Calculated properties

With r²SCAN, we obtain for an orthorhombic EuBi₂S₄(101) slab [Pnma, No. 62] (terminated by 2 S, with Bi and Eu beneath) a direction-averaged surface stress (tensile positive) of 0.9 N/m.
With r²SCAN, we obtain for an orthorhombic CrRu₆Al₅(010) slab [Cmmm, No. 65] (Ru₂Al₂-terminated, with CrRu₂Al beneath) a direction-averaged surface stress (tensile positive) of 2.3 N/m.
With r²SCAN, we obtain for a tetragonal Rh₂TeO₆(110) slab [P4₂/mnm, No. 136] (terminated by 3 O, with Rh₄Te₂O₆ beneath) a direction-averaged surface stress (tensile positive) of 0.3 N/m.
Calculations on a monoclinic Sc₆Se₂S₃(10-1) slab [C2/m, No. 12] (Sc₆Se₂S₃-terminated, with Sc₆Se₂S₃ beneath) with r²SCAN yield a direction-averaged surface stress (tensile positive) of 2.0 N/m.
Calculations on the (001) surface of CaPb2UO6 [P21/c] (ending in PbO over O) with r²SCAN yield a direction-averaged surface stress (tensile positive) of -0.5 N/m.
Calculations on the (20-1) face of monoclinic Bi₂O₂(SO₄) [C2/c, No. 15] (O-terminated, with 2 O beneath) with r²SCAN yield a direction-averaged surface stress (tensile positive) of 0.9 N/m.
Calculations on a tetragonal SrAu₃Ge(100) slab [P4/nmm, No. 129] (terminated by a half layer of Au, with SrAuGe beneath) with r²SCAN yield a direction-averaged surface stress (tensile positive) of 0.7 N/m.
Calculations on the (10-10) surface of K6HgSe4 [P63mc] (ending in K over 2 K) with r2SCAN+rVV10 yield a direction-averaged surface stress (tensile positive) of -0.1 N/m.
Calculations on the (100) surface of YPdPtSi2 [P4/nmm] (ending in YPdPtSi2 over YPdPtSi2) with r²SCAN yield a direction-averaged surface stress (tensile positive) of 2.2 N/m.
Calculations on the (010) surface of Ca5In2N4 [Cmce] (ending in half a plane of Ca over InN) with r²SCAN yield a direction-averaged surface stress (tensile positive) of 0.7 N/m.
With r²SCAN, we obtain for a tetragonal RhSn₂(101) slab [I4/mcm, No. 140] (Sn-terminated, with Rh beneath) a direction-averaged surface stress (tensile positive) of 1.7 N/m.
Calculations on a monoclinic B₂S₃(101) slab [P2₁/c, No. 14] (terminated by S (out of BS), with B (out of BS), S, BS, B₄S₆, BS, S, BS, BS and S beneath) with r2SCAN+rVV10 yield a direction-averaged surface stress (tensile positive) of -0.1 N/m.